| Crystal | Space group | Functional | Energy of formation [eV per atom] |
|---|---|---|---|
| MgZnMnF6 | P-31c | r²SCAN+U | -3.1 |
| triclinic C12H14Cl2N2O8 | P-1, No. 2 | r²SCAN+rVV10 | -0.1 |
| tetragonal MnNi6Zn | P4/mmm, No. 123 | r²SCAN | -0.2 |
| Na2Cu(CO3)2·3H2O | P21/c | r²SCAN+U+rVV10 | -1.4 |